First-principles data

coincidence interface of Ru(0001) with Si-terminated 3C-SiC(111), matched at 4:3 surface cells, rotated by 30°, SiC strained by 1.4% and 1.4% / DFT (r2SCAN) (remark: an idealized interface) / lowest formation energy of an interfacial Ru vacancy (against bulk Ru) 1.96 eV / lowest formation energy of an interfacial Ru interstitial (against bulk Ru) 3.31 eV